Calculated properties

* CrHfF$_6$ in I4/mmm, tetragonal, ferromagnetic: HSE06 hybrid DFT (remark: doubtful: it includes the strain energy of another functional's geometry) formation energy -3.57 eV/atom
* FeV$_3$P$_4$ in Pm, monoclinic: r2SCAN meta-GGA (remark: doubtful) mass per unit volume 5.264 g/cm3, ⟨d$_{NN}$⟩ 2.337 angstrom, unit cell dimension a 5.402 angstrom, cell parameter along the b axis 3.198 angstrom, length of lattice vector c 6.073 angstrom, angle β between the conventional lattice vectors a and c 90.23 °
* V$_2$Ir$_3$Cd in P4/mmm, tetragonal: r2SCAN meta-GGA mass per unit volume 14.83 g/cm3, ⟨d$_{NN}$⟩ 2.615 angstrom, unit cell dimension a 2.836 angstrom, length of lattice vector c 11.01 angstrom, ⟨d$_{NN}$⟩ (Cd site, 12-fold coordination) 2.908 angstrom
* PbGeSeO$_6$ in P312, trigonal: r2SCAN meta-GGA formation energy -1.24 eV/atom
* BaLaAlS4 in P21/m: DFT (PBEsol) volume 24.9 Å³/atom
* Ti2GaN in R-3m: PBEsol+DMFT largest local d moment surviving at long times in the paramagnet 0.062 μ_B, max. d-shell μ$_{inst}$ 1.547 μ_B, ratio of the quasiparticle effective mass to the band mass 1.191
* CaAl2S4 in I4/m: r2SCAN meta-GGA formation energy -1.58 eV/atom
* plumbous iodide, two-dimensional structure: rSCAN EA 3.86 eV
* Ca2LaInSi in I4mm: v2-sregTM density of states within about 0.2 eV of the Fermi energy 1.002 states/eV per atom
* CoMn3 in P4/nmm: DFT-LDA (remark: doubtful) maximum site-projected spin moment 0.000 μ_B
* RhCo$_3$Al$_4$ in P4/mmm, tetragonal: SOGGA formation energy -0.72 eV/atom
* Os$_2$CoGe in F$\bar{4}$3m, cubic: SevenNet-0 (machine-learned potential) volume 13.6 Å³/atom
* UPd4Sn in F-43m: HSE06 hybrid DFT net magnetic moment μ 0.44 Bohr magnetons per atom
* H$_4$MnO$_2$F$_2$ in C2/m, monoclinic: HSE06 hybrid DFT threshold energy for strong absorption (10 per micrometer) 8.789 eV, reflectivity at 589 nm 3.479 %, refractive index at a wavelength of 589 nm 1.459, imaginary part of the refractive index at 589 nm 0.000, refractive index at a wavelength of 193 nm 1.559, imaginary part of the refractive index at 193 nm 0.021
* ScNaSnS$_4$ in Imma, orthorhombic, at the lattice parameters of ScAgSnS$_4$: HSE06 hybrid DFT calculated direct gap E$_g$,dir 1.594 eV
* La$_4$ZrN$_5$ in I4/m, tetragonal: HSE06 hybrid DFT calculated band gap 0.00 eV
* CrTi$_2$NbN$_4$ in R3m, rhombohedral, at the lattice parameters of CrV$_2$NbN$_4$: PBEsol+DMFT largest local d moment surviving at long times in the paramagnet 2.254 μ_B, max. d-shell μ$_{inst}$ 2.656 μ_B
* CsCd4Bi3 in P4/mmm: DFT (PBEsol) (remark: doubtful: it relaxed to a cell whose proportions differ from the given one's by over 8%) C33 29.16 GPa, C44 5.35 GPa, Voigt-Reuss-Hill Poisson ratio ν$_{VRH}$ 0.411, polycrystalline longitudinal sound velocity 2.128 km/s, shear sound speed (polycrystalline) 0.827 km/s, Debye temperature (elastic) 87.57 K
* TlSnSbBr$_6$ in P312, trigonal, biaxial ε$_∥$ = -1.2%, (0001) plane: DD-r2SCANH calculated band gap 3.39 eV
* BaRhIrSn$_2$ in I$\bar{4}$m2, tetragonal: r2SCAN meta-GGA formation energy -0.57 eV/atom
* calcium tellurate in I4$_1$/a, tetragonal: r2SCAN meta-GGA effective mass of electrons 0.46 mₑ
* Ba$_6$Bi$_3$N$_2$ in I4/mmm, tetragonal, -1% strain applied along the [110] axis: HISS (remark: doubtful: it relaxed to a cell whose proportions differ from the given one's by over 8%) density of states within about 0.4 eV of the Fermi energy 0.522 states/eV per atom, strain energy 0.620 meV per atom, axial stress under uniaxial loading (tensile positive) -0.451 GPa
* GaScN2 in P-3m1: DFT-LDA (remark: doubtful: it includes the strain energy of another functional's geometry) formation energy -1.50 eV/atom
* BaMgAg$_2$Al in F222, orthorhombic, I$\bar{4}$m2 ordering: DFT (PBEsol) density of states within about 0.4 eV of the Fermi energy 0.591 states/eV per atom